Ta3B4 [Immm] | DFT (PBEsol) (remark: not checked against measurements) | product ρλ of resistivity and mean free path (constant mean free path, along a): 8.74 ×10⁻¹⁶ Ω m² | product ρλ of resistivity and mean free path (constant mean free path, along b): 10.6 ×10⁻¹⁶ Ω m² | product ρλ of resistivity and mean free path (constant mean free path, along c): 12.4 ×10⁻¹⁶ Ω m² | product ρλ of resistivity and mean free path (constant mean free path, averaged over directions): 10.4 ×10⁻¹⁶ Ω m²